DFT results

single Co adatom on Ta(110) with Ni in a quarter of its top layer by PBEsol (remark: the same calculation in r2SCAN+rVV10 missed its lab check on metal adatoms; functionals disagree on its spin; the added element's arrangement is assumed; one such structure, met by chance) -> adsorption energy from the free atom, once it has entered or rearranged the surface -5.676 eV
free-standing slab model of the anatase (I41/amd) TiO$_2$ (100) surface containing 8 cation layers, 2×1 in-plane cell, 3 excess O bonded as peroxide on each of the two surfaces per 72 Å² by one-shot HSE06 on r²SCAN+rVV10 orbitals and geometries (remark: not checked against measurements; the k-mesh can miss a band edge) -> ionisation energy (mean of both faces) 7.52 eV
amorphous ternary oxide containing gallium and zinc in a mole ratio of 1 to 5, O atom (bonded to 1 Ga and 3 Zn; 2.89 Å from the defect) at an O vacancy with one H 2.3 Å away (charge -1; as H on metal; the missing O was bonded to 1 Ga and 3 Zn; the metals nearest to the vacant site are Zn at 1.3 Å, Ga at 1.5 Å, Zn at 2.0 Å, Zn at 2.4 Å and Zn at 3.5 Å) by r2SCAN (remark: such values missed their lab check; a learned potential made the glass; metals trap two of the electrons, and in HSE06 such forms are almost never as stable as charge +1) -> quadrupole coupling C_Q of ¹⁷O -1.93 MHz, field-gradient asymmetry η 0.85
monoclinic ZrO$_2$, Mn substituting for Zr (Mn$_\text{Zr}$), charge +1, spin 2, about C1 symmetry, nucleus: Zr with 7 O at 2.04 to 2.28 Å, 3.14 Å from the atom with the most spin by DD-PBE0 on HSE06 geometries (remark: hardly checked against measurements for such a metal; the isotropic part lacks core polarization) -> axial ⁹¹Zr hyperfine coupling b (A∥ = a + 2b) -0.51 MHz
interstitial H near the interface of amorphous Al2O3 on β-Ga2O3(-201), 0.2 Å into the β-Ga2O3 from interface 1, bonded to 1 O at charge +1, bonded to 3 Al at charge -1 by HSE06 (remark: one site in one model; a metastable level; this method missed its lab check; includes rebonding) -> vertical level above valence band of β-Ga2O3 (charge -1 to 0) 0.82 eV, relaxation energy after the vertical transition (charge -1 to 0) 1.95 eV, mass-weighted displacement ΔQ between the charge states (0/-1) 2.8 amu^½ Å
HfSiO4 (I41/amd), Na on Si's site by DD-RSH-CAM (remark: a charge may not be stable) -> transition level above valence band (+3/+2) 2.09 eV, transition level below conduction band (+3/+2) 6.80 eV, transition level above valence band (+2/+1) 2.31 eV, transition level below conduction band (+2/+1) 6.58 eV
Ti (P63/mmc), free-standing 1.16 nm thick (0001) film, 5 atomic layers by RPBE on rescaled r²SCAN geometries (remark: functionals differ widely on its moments) -> largest atomic magnetic moment 0.71 μB, lowest atomic magnetic moment (negative if opposed to the largest) -0.71 μB, net sum of the atomic magnetic moments (per 5-atom cell) 0.00 μB
amorphous Ga-Zn oxide (Ga:Zn = 5:1), O atom (bonded to 2 Ga and 1 Zn; 3.39 Å from the defect) at an O vacancy holding one H (charge +1; as H on metal; the missing O was bonded to 2 Ga and 1 Zn; nearest metals Ga at 1.8 Å, Ga at 2.2 Å, Zn at 2.4 Å, Ga at 2.9 Å and Ga at 3.1 Å) by r2SCAN (remark: not checked against measurements; a learned potential made the glass; without the cell's charged background, about 0.2 eV higher per unit of positive charge; with the core hole its sign may differ) -> initial-state O 1s binding-energy shift (relative to its element's mean in the defect-free film) -0.07 eV, initial-state O 1s binding-energy shift (relative to the same atom without the defect) 0.09 eV
gas-phase protonolysis Ti(CH$_3$CH(CH$_3$)O)4 + N$_2$H$_4$ → Ti(CH$_3$CH(CH$_3$)O)3(NH$_2$NH) + CH$_3$CH(CH$_3$)OH by ωB97X-D3(BJ) -> reaction entropy at 298 K and 1 bar 10.7 J/(mol K), zero-point contribution to the reaction enthalpy -1.7 kJ/mol
second transition state for hydrolysis of the Si–O bond in the SiO$_2$ cluster model Si(OH)$_2$F-OSi(OH)$_3$ in water, 6 further explicit waters, in pure water, associative path; at this point: H transfer by ωB97M-V/SMD//B3LYP-D4 -> Si-O Wiberg bond order (bond to the leaving group) 0.58, intrinsic atomic orbital charge on the central Si 1.93 e, intrinsic atomic orbital charge on the leaving O -1.04 e
AbC–AbbA-stacked parallel van der Waals heterobilayer of GaSe-type AlSe on ZrS$_2$, atomic planes listed from the bottom, A/B/C for anions, layers strained to share one in-plane unit cell by rev-vdW-DF2 (remark: not checked against measurements; sensitive to the choice of valence shells) -> interlayer spacing between the facing atomic planes 3.052 Å
an O vacancy with added 2 H near the interface of amorphous HfO2 on amorphous Al2O3, 0.1 Å into the amorphous Al2O3 from interface 1 by r2SCAN (remark: one site in one model; a lower structure may be missing; the passivant doesn't stay bonded at the defect; includes a wider rearrangement of the stack; not checked against measurements) -> passivation reaction energy (negative if exothermic) exchanging atoms with H2 molecules (Fermi level at mid-gap of amorphous HfO2) -0.07 eV
Ge DB backed by three Ge atoms near the Ge(001)/Al$_2$O$_3$ interface, 0.6 Å into the Ge from interface 2, the lower (001) face of Ge against Al2O3, total charge -1, reaction: Ge-H + H in a bond of the channel → bare Ge + H2 by HISS (remark: one path at one site in one model; the bonds that change differ from those named; not checked against measurements) -> forward barrier 0.84 eV
Hf (P6$_3$/mmc), Fe$_\text{i}$ diffusion by RPBE on r²SCAN geometries (remark: the same calculation in r2SCAN missed its lab check) -> energy of the highest saddle above the substitutional guest 0.80 eV
adsorbate-free Cu (110) facet, surface Cu atom (bonded to 11 Cu, and to Mo of the adsorbate; 1.1 Å below the adsorbate-free surface's top heavy atom) beside the adsorbed product of the step MoCl5 → MoCl4* + Cl*, at a coverage of 0.93/nm² by PBEsol ΔSCF on r²SCAN+rVV10 geometries (remark: its lab check passed, but had no case like this; the product may have lower forms) -> core-level Cu 2p3/2 binding energy (from the Fermi level, calibrated to one measured line) 932.69 eV, core-level Cu 2p3/2 binding-energy shift (relative to the substrate's own line) -0.12 eV
low-density a-InGaZnO$_4$ model with ρ = 5.24 g·cm⁻³, O atom (bonded to 1 In and 2 Ga; 2.61 Å from the defect) at an O vacancy with one H 3.1 Å away (charge -1; as H on metal; the missing O was bonded to 1 In, 2 Ga and 1 Zn; the metals nearest to the vacant site are Zn at 1.6 Å, In at 2.0 Å, Ga at 2.3 Å, In at 3.2 Å and Ga at 3.4 Å) by HSE06 on r²SCAN geometries (remark: such values missed their lab check; a learned potential made the glass; it may ionize in a larger cell; metals trap two of the electrons, and in HSE06 such forms are almost never as stable as charge +1; the sign means little, as η is near 1) -> quadrupole coupling C_Q of ¹⁷O 4.97 MHz
hydroxylated α-Al$_2$O$_3$(0001) with 15.3 bridging OH per nm², reaction O-H* + O-Y(OH)2* → (O)2Y(OH)* + H2O (condensation; following O-H* + YCp3 → O-Y(C5H5)2* + CpH and then O-Y(C5H5)2* + H2O → O-Y(C5H5)(OH)* + CpH and then O-Y(C5H5)(OH)* + H2O → O-Y(OH)2* + CpH; the grafted Y is bonded to one O and two OH of the surface), periodic cell with a 1.37 nm² cross section by RPBE//r²SCAN+rVV10 (remark: not checked against measurements) -> activation barrier 0.67 eV, reverse barrier (from the adsorbed products) 0.04 eV, overall barrier (largest rise from any state to a later one, desorption included) 0.98 eV
GaN, Li–Ge defect pair (Li$_\text{Ga}$–Ge$_\text{Ga}$), charge +1, spin 1, about C1 symmetry, nucleus: Ga with 4 N at 1.92 to 1.96 Å, 1.94 Å from the atom with the most spin by HSE06 (remark: the isotropic part lacks core polarization) -> isotropic ⁶⁹Ga hyperfine coupling a -51.8 MHz, axial ⁶⁹Ga hyperfine coupling b (A∥ = a + 2b) 0.51 MHz
amorphous ternary oxide containing indium and zinc in a mole ratio of 5 to 1, O atom (bonded to 3 In; to 4 In without the defect; 3.67 Å from the defect) at interstitial H (charge -1; as a hydroxyl; nearest metals In at 2.5 Å, In at 2.5 Å, In at 2.6 Å, In at 2.9 Å and In at 2.9 Å) by r2SCAN (remark: not checked against measurements; a learned potential made the glass; the structure isn't a minimum in HSE06; it may ionize in a larger cell; metals trap two of the electrons, and in HSE06 such forms are almost never as stable as charge +1; includes a lasting rearrangement of the glass; without the cell's charged background, about 0.2 eV higher per unit of positive charge; with the core hole its sign may differ) -> initial-state O 1s binding-energy shift (relative to its element's mean in the defect-free film) -0.06 eV, initial-state O 1s binding-energy shift (relative to the same atom without the defect) 0.00 eV
AlH(CH$_3$)/RuAl(100) (Al termination, CH$_3$ precoverage 6.5 nm⁻²), simulation cell of 1.07 nm² in the surface plane by r²SCAN+rVV10//rev-vdW-DF2 (remark: the same calculation in rev-vdW-DF2 missed its lab check on clean surfaces) -> formation energy (against Al(s) and CH4(g)) 0.44 eV, change in adsorption energy from the clean surface (positive if weaker) 0.22 eV
the reaction Al(C2H5)3* → Al(C2H5)2* + C2H5* on Al/Rh-terminated RhAl(110) precovered with 4.0 C2H5 per nm², 1.01 nm² cell by harmonic transition-state theory on rev-vdW-DF2 (remark: this method missed its lab check on clean surfaces' barriers; the barrier may be too high, as the path starts above the reactants' lowest state; the layer rearranges into a higher form than its reference, and a lower one may exist; the saddle is mainly another motion than the bond's breaking; may be too fast, as any rise to the separated fragments isn't counted) -> log10 of the reaction probability per collision from the gas (300 °C, if the layer doesn't block it) -5.1
ordinary near-interface O atom in the a-Al$_2$O$_3$/SnO(001) system, 2.6 Å into the amorphous Al2O3 from interface 2, total charge +1, reaction: O-H → H on another O, sought towards the channel's middle by HISS (remark: one path at one site in one model; not checked against measurements) -> forward barrier 0.07 eV, reverse barrier 1.28 eV, reaction energy (final less initial state) -1.21 eV
added Hf atom in a-Ta$_4$N, inserted into the largest voids, then relaxed, average over sites by r2SCAN (remark: not checked against measurements; a learned potential made the glass) -> solution energy (against bulk Hf) 0.03 eV
bond scission step AlCl3* → AlCl2* + Cl* on the Al/Ir-terminated (110) facet of IrAl at an initial coverage of 9.8 F* per nm², surface cell area 1.02 nm² by RPBE//rev-vdW-DF2 (remark: the surface itself rearranges; the layer rearranges into a lower form than its reference; an adsorbed state may be short-lived; it may split as it lands; the layer has a lower arrangement that the search missed; counts from the reactant's rearranged layer; the search may have missed a lower arrangement of the layer; may include a further rebuilding of the surface) -> activation barrier from the adsorbed reactant 0.05 eV